* LuIrF6 [R-3]: PET-OMat-S (machine-learned potential) volume per atom 16.3 Å^3/atom
* In3AlAs4 [R3m]: HSE volume per atom 27.0 Å^3/atom
* BaSrPd2As2 [P-3m1]: HSE volume per atom 24.9 Å^3/atom
* Ta3Nb5AlGaGe2 [P1]: PET-MAD-S 1.6 (machine-learned potential) volume per atom 16.9 Å^3/atom